{"compound": "ZrSrTeO₆", "space_group": "P312", "system": "at 600 kelvin", "method": "r2SCAN meta-GGA", "intragrain lattice thermal conductivity along a for a grain size of 100 nm [W/(m K)]": 2.6, "lattice thermal conductivity along the b axis within a single 100 nm grain [W/(m K)]": 2.6, "single-grain lattice thermal conductivity κ_l (c axis, 100 nm grain) [W/(m K)]": 1.5}